{"compound": "PtAg6F12", "space_group": "#148", "method": "r2SCAN meta-GGA", "bulk modulus [GPa]": 63}
{"compound": "Nb4Ta10KS4", "space_group": "#123", "method": "r2SCAN meta-GGA", "bulk modulus [GPa]": 85}
{"compound": "Al3Au2Si", "space_group": "#224", "method": "r2SCAN meta-GGA", "bulk modulus [GPa]": 118}
{"compound": "Zn3Sc3N", "space_group": "#227", "method": "r2SCAN meta-GGA", "bulk modulus [GPa]": 112}